Task: estimate the r2SCAN+rVV10 result for the band of the in-plane vibration of H bonded to three Ru (2 modes per cell) at the reacting site after the step RuCp2 → C10H9Ru* + H* (RuCp2 dissociates at a C-H bond of a ring) on bare Ru(0001) (1.0 nm² cell) (remark: not checked against measurements; the product may have lower forms).
Answer: infrared intensity (per cell, field normal to the surface) 0.8 km/mol